Calculated properties

shorted capacitor of polar (Pca21) Hf0.5Zr0.5O2 (001) on Ti-ended TiN(111) and under Pd(111), 8 cation planes thick, ordered alloy, rock-salt TiN and fcc Pd strained to fit the film, abrupt single-domain model, polarization counted from cubic fluorite, polarized toward the top interface; RPBE on r2SCAN+rVV10 geometries (remark: the same calculation in HSE06 missed its lab check; the top electrode is strained by up to 5.4%); n-type SBH (polarization away from the interface): 1.08 eV; n-type SBH (polarization into the interface): 3.13 eV; p-type Schottky barrier with polarisation pointing away from the interface: 3.15 eV; p-type Schottky barrier with polarisation pointing towards the interface: 1.10 eV
a shorted capacitor of polar (Pca21) Hf0.5Zr0.5O2 (111) between Pt(111) electrodes, 6 cation planes thick, ordered alloy, fcc Pt strained to fit the film, abrupt single-domain model, polarization counted from cubic fluorite, with 1/2 O removed and 1/2 N added for each outermost cation at its top interface, polarized toward the top interface; PBEsol with a finer k-mesh on r2SCAN+rVV10 geometries (remark: the same calculation in HSE06 missed its lab check; an electrode reconstructed); n-type SBH (polarization away from the interface): 2.07 eV; n-type SBH (polarization into the interface): 1.88 eV; p-type Schottky barrier with polarisation pointing away from the interface: 1.95 eV; p-type Schottky barrier with polarisation pointing towards the interface: 2.14 eV
tetragonal (P4mm) PbTiO3(001) sandwiched between short-circuited Ag(001) electrodes, tFE = 16 cation layers, TiO2 bottom termination, PbO top termination, fcc Ag strained to the FE lattice, sharp interfaces, single domain, P↑ (spontaneously flipped from P↓); TASK on r2SCAN+rVV10 geometries (remark: the same calculation in HSE06 missed its lab check; the electrode is strained by up to 5.0%; sensitive to the k-mesh; a band edge is near the Fermi level in r2SCAN+rVV10, so carriers may spill into the film); n-type SBH (polarization away from the interface): 1.23 eV; n-type SBH (polarization into the interface): 0.16 eV; p-type Schottky barrier with polarisation pointing away from the interface: 1.27 eV; p-type Schottky barrier with polarisation pointing towards the interface: 2.34 eV
IrO2/o-Hf0.5Zr0.5O2/IrO2 stack in short circuit ((001)-oriented Pca2_1 film, O-terminated (100) electrodes), 8 cation planes thick, ordered alloy, rutile IrO2 strained to fit the film, abrupt single-domain model, polarization counted from cubic fluorite, with 1/2 O removed for each outermost cation at its top interface, polarized toward the top interface; PBEsol on r2SCAN+rVV10 geometries (remark: the same calculation in HSE06 missed its lab check; an electrode reconstructed; the film became distorted at an interface); n-type SBH (polarization away from the interface): 3.14 eV; n-type SBH (polarization into the interface): 1.42 eV; p-type Schottky barrier with polarisation pointing away from the interface: 0.90 eV; p-type Schottky barrier with polarisation pointing towards the interface: 2.62 eV
TiN/o-Hf0.5Zr0.5O2/TiN stack in short circuit ((001)-oriented Pca2_1 film, Ti-terminated (111) electrodes), 8 cation planes (ordered alloy), rock-salt TiN under strain to fit the film, abrupt single-domain interfaces, polarization taken relative to cubic fluorite, Nb for the metal of the electrode's first plane at the top interface, polarized toward the top interface; PBEsol on r2SCAN+rVV10 geometries (remark: the same calculation in HSE06 missed its lab check); n-type SBH (polarization away from the interface): 0.84 eV; n-type SBH (polarization into the interface): 1.60 eV; p-type Schottky barrier with polarisation pointing away from the interface: 3.22 eV; p-type Schottky barrier with polarisation pointing towards the interface: 2.46 eV
short-circuited TiN(111)/wz-Al0.67Sc0.33N(0001)/TiN(111) heterostructure with each electrode terminated by its Ti plane, 8 cation planes thick, ordered alloy with zigzag chains of the rarer cation, rock-salt TiN strained to fit the film, single domain, with 1/3 F added for each outermost cation at its top interface, polarized away from the top interface; RPBE on r2SCAN+rVV10 geometries (remark: the same calculation in HSE06 missed its lab check; the electrode is strained by up to 5.6%; an interface reacted; a band edge is near the Fermi level in r2SCAN+rVV10, so carriers may spill into the film); n-type SBH (polarization away from the interface): 0.20 eV; n-type SBH (polarization into the interface): 1.64 eV; p-type Schottky barrier with polarisation pointing away from the interface: 2.76 eV; p-type Schottky barrier with polarisation pointing towards the interface: 1.32 eV
MFM capacitor at V = 0 (film: Pca21 ZrO2 (001), both electrodes: Mo (110)), 8 cation planes thick, bcc Mo strained to fit the film, abrupt single-domain model, polarization counted from cubic fluorite, with 1/2 O removed and 1/2 N added for each outermost cation at its top interface, polarized away from the top interface; PBEsol on r2SCAN+rVV10 geometries (remark: the same calculation in HSE06 missed its lab check); n-type SBH (polarization away from the interface): 1.06 eV; n-type SBH (polarization into the interface): 1.15 eV; p-type Schottky barrier with polarisation pointing away from the interface: 2.77 eV; p-type Schottky barrier with polarisation pointing towards the interface: 2.69 eV
metal-ferroelectric-metal stack of (111)-oriented Pca2_1 Hf0.5Zr0.5O2 and Rh(111) electrodes at zero bias, 6 cation planes thick, ordered alloy, fcc Rh strained to fit the film, abrupt single-domain model, polarization counted from cubic fluorite, with 1/2 O removed and 1/2 N added for each outermost cation at its top interface, polarized away from the top interface; LDA on r2SCAN+rVV10 geometries (remark: the same calculation in HSE06 missed its lab check); n-type SBH (polarization away from the interface): 1.57 eV; n-type SBH (polarization into the interface): 1.84 eV; p-type Schottky barrier with polarisation pointing away from the interface: 2.40 eV; p-type Schottky barrier with polarisation pointing towards the interface: 2.13 eV
MFM capacitor at V = 0 (film: Pca21 Hf0.5Zr0.5O2 (111), both electrodes: Ru (0001)), 6 cation planes thick, ordered alloy, hcp Ru strained to fit the film, abrupt single-domain model, polarization counted from cubic fluorite, with Mo in place of all the outermost cations and 1 O added for each outermost cation at its top interface, polarized toward the top interface; PBEsol with a finer k-mesh on r2SCAN+rVV10 geometries (remark: the same calculation in HSE06 missed its lab check; rough, as the potential in the film isn't linear; the film became distorted at an interface); n-type SBH (polarization away from the interface): 1.72 eV; n-type SBH (polarization into the interface): 2.00 eV; p-type Schottky barrier with polarisation pointing away from the interface: 2.39 eV; p-type Schottky barrier with polarisation pointing towards the interface: 2.11 eV